At the optB86b-vdW on r²SCAN geometries level, Co on Zr's site in ZrN (Fm-3m) (rich limits set by the pure elements or spontaneous vacancies, ignoring other compounds) (remark: not checked against measurements) shows a solution energy (Zr-rich, Co from bulk Co) of 3.87 eV and a solution energy (N-rich, Co from bulk Co) of 1.05 eV. At the RPBE on r²SCAN geometries level, Si on Ni's site in NiAl (Pm-3m) (rich limits set by the pure elements or spontaneous vacancies, ignoring other compounds) (remark: not checked against measurements) shows a solution energy (Ni-rich, Si from bulk Si) of 1.98 eV and a solution energy (Al-rich, Si from bulk Si) of 0.94 eV.